Calculated properties

PBEsol gives the manganese impurity atom on the (111) facet of metallic rhodium in Fm-3m (vicinal (332) face without reconstruction, 12.3 Å terraces separated by close-packed B ledges (triangular microfacets), one ledge-attached Mn adatom per 8.0 Å of ledge) a height above the unrelaxed step edge of -0.19 Å, an offset from the unrelaxed step edge towards the lower terrace of 2.19 Å and a shortest Mn-Rh distance of 2.47 Å.